First-principles data

We ran r2SCAN meta-GGA on MgO (space group Fm-3m) (in tension along [111], other stresses relaxed) (remark: past the first instability in r2SCAN) and found that its minimum Mg–O distance at maximum stress among atoms that are neighbors in the unstrained crystal is 2.47 Å and its longest Mg-O distance at maximum stress among pairs that are neighbours in the undeformed lattice is 2.47 Å.
We ran ωB97X-D3(BJ) on gaseous Mg(OH)(OEt)⁻ (doublet, anion of: ethoxo(hydroxo)magnesium) and found that its shortest distance from the central magnesium atom to a ligand oxygen atom is 1.876 Å, its largest Mg–O separation between centre and ligand is 1.883 Å and its O–Mg–O angle is 122 degrees.